DFT results

YSiO (space group P4/nmm) was studied in r²SCAN (remark: with most of the surface rearranged), where its crystal elongation from the Wulff construction equals 1.37, its Wulff shape flatness equals 1, its relative area of the most exposed facet family in the Wulff construction equals 99 %, its average surface energy γ_avg of the Wulff particle equals 0.56 J/m2, its E_form (5 nm NP) equals -2.126 eV atom⁻¹ and its sphericity Ψ of the equilibrium particle shape equals 0.83.

Within r²SCAN, Ta3Ti2B6 (space group Amm2) is found to have a shear modulus of 230 GPa and a Young modulus of 540 GPa.